a-La₂O₃, reaction La-O + H2 → La-H + H-O of one molecule with one La-O bond, at one 2.39 Å bond picked for a low transition state and for a low product, with the attacked La bonded to 6 O, and the leaving O to 3 La at angles of 105° and 106° to the bond | r2SCAN+rVV10 (remark: a learned potential made the glass) | zero-point correction to the energy of the molecule beside the bond before it reacts (relative to the free gas and the empty glass): 0.15 eV
a-Y₂Si₂O₇, reaction Y-O + NH3 → Y-NH2 + H-O of one molecule with one Y-O bond, at one 2.37 Å bond picked as typical, with the attacked Y bonded to 7 O, and the leaving O to 1 Si and 2 Y at angles of 87° and 129° to the bond | r2SCAN+rVV10 (remark: a learned potential made the glass; other bonds change too) | zero-point correction to the energy of the molecule beside the bond before it reacts (relative to the free gas and the empty glass): 0.12 eV
hydrogenated amorphous silicon carbide (SiC:H) with 42% H (modelled as Si40C44H60), reaction Si-H + H2S → Si-SH + H2 of one molecule with one Si-H bond, at one 1.49 Å bond picked for a low product, with the attacked Si bonded to 1 H and 3 C, and the leaving H to 1 Si | r2SCAN+rVV10 (remark: the glass is a bond-switching model) | zero-point correction to the energy of the molecule beside the bond before it reacts (relative to the free gas and the empty glass): 0.11 eV | zero-point correction to the transition-state energy (relative to the free gas and the empty glass): -0.01 eV | zero-point correction to the reaction energy (from the free gas and the empty glass, with the by-product removed to the gas): -0.10 eV
Si₄₂C₁₀O₆₄ model of amorphous silicon oxycarbide containing 9 at.% carbon and no hydrogen, reaction Si-O + HBr → Si-Br + H-O of one molecule with one Si-O bond, at one 1.67 Å bond picked for a low product, with the attacked Si bonded to 4 O, and the leaving O to 2 Si at an angle of 133° to the bond | r2SCAN+rVV10 (remark: the glass is a bond-switching model) | zero-point correction to the energy of the molecule beside the bond before it reacts (relative to the free gas and the empty glass): 0.05 eV | zero-point correction to the transition-state energy (relative to the free gas and the empty glass): 0.02 eV | zero-point correction to the reaction energy (from the free gas and the empty glass): 0.14 eV